DFT results

At the PET-MAD level, the ZrNiP(10-12) surface [#194] shows an ETS for NH3 dissociation (relaxed and evaluated with an ML potential) of -0.49 eV, a MLIP molecular adsorption energy of NH3 (MLIP-relaxed structures) of -1.27 eV and a MLIP energy of adjacent coadsorbed NH3 fragments (MLIP-relaxed structures) of -2.65 eV.
At the RPBE level, K4PbF6 [#167] (compare: mixture) shows a V_RPBE of 23.12 Å3/atom and a RPBE formation energy of -2.517 eV atom⁻¹.
At the VASP (PBEsol with hybrid band edges) level, MoS2, doped with 10^19.4 cm⁻³ Nb, grown at 675 °C with anion share 0.1 (remark: in holes, at the solubility limit) shows a base-10 logarithm of the doping limit per cm³ of 18.33.
According to DFT (PBEsol), MgIrSi [#62] has an atomic volume of 15.3 Å3/atom.
According to DFT (r2SCAN), NaBaSc(BO3)2 [R-3] has a formation enthalpy of -3.02 eV atom⁻¹.
At the r²SCAN+rVV10 level, BaBi2O6 [P-31m] shows a D_calc of 6.98 g/cc, an E_compound − E_competing phases of 8 meV/atom and an E_coh of 4.26 eV atom⁻¹.
According to DFT (r2SCAN), Li2BeO2 [#122] has a formation enthalpy of -2.39 eV atom⁻¹.
According to hybrid DFT (HSE06), ZnBeS2 [#33] has a theoretical E_gap of 4.66 eV.
According to DFT (r2SCAN), NaMgAlF6 [P312] has an atomic volume of 11.8 Å3/atom.
According to VASP (PBEsol with hybrid band edges), MoTe2, doped with 10^18.5 cm⁻³ Nb, grown at 800 °C with anion share 0.6 (remark: an upper limit) has a base-10 logarithm of the compensating charge per cubic centimeter of 12.
According to r²SCAN+rVV10, Tl2Zn3Se4 [#38] has an atomic volume of 25.4 Å3/atom.
According to DFT (r2SCAN), rutile NiF2 has a magnetic moment of 0.00 μB per atom.
According to DFT (r2SCAN), LiMgTa4O12 [I41md] has an atomic volume of 11.5 Å3/atom.
According to hybrid DFT (HSE06), Cs3InI4 [R3m] has a theoretical E_gap of 3.34 eV.
According to vdW-DF-cx, HfS2 [P63mc] has a formation enthalpy of -1.62 eV atom⁻¹.
According to r²SCAN+rVV10, the BaCuSb(10-12) surface [#194] has a surface energy σ of 0.77 J/m^2.
At the DFT (r2SCAN) level, InSbO4 [#65] shows a r2SCAN-calculated ε_inf of 4.14.
At the VASP (PBEsol with hybrid band edges) level, 10^20.6 cm⁻³ Nb-doped WSe2 from growth at 1025 °C and anion share 1 shows a log10 of the free hole concentration p in cm⁻³ of 20.60, a log₁₀ of the solute saturation concentration in cm⁻³ of 20.42 and a supersaturation Δμ of 0.105 eV.
According to hybrid DFT (HSE06), Rb2BeS2 [#72] has a theoretical smallest direct band-gap energy Eg,dir of 4.31 eV.
According to DFT (r2SCAN), the hcp Al(10-11) surface has a WF of 4.24 eV. Experimentally, Al (Fm-3m) has a work function of 4.08 eV (approximate, electrode metal).
According to DFT (r2SCAN), the LiMgPO4(010) surface [#63] has a surface energy σ of 0.90 J/m^2.
According to r²SCAN (on a learned potential's structures, which DFT didn't relax again where its forces were small, with any size correction from that potential's own relaxations), Zn4P6N12S [#217] has a migration energy of interstitial copper of 1.53 eV.
At the DFT code (r²SCAN) level, BAs grown in a hydrogen ambient (10^0 bar, 825 °C, anion share 0) with Si at a doping level of 10^16.7 cm⁻³ and given a post-growth anneal at 600 °C shows a log10 of the free hole concentration p in cm⁻³ of 16.67 and a supersaturation Δμ of -0.705 eV.
At the DFT (r2SCAN) level, La2Os2Br [P-6m2] (remark: the magnetic order is undecided) shows a magnetic moment of 0.00 μB per atom.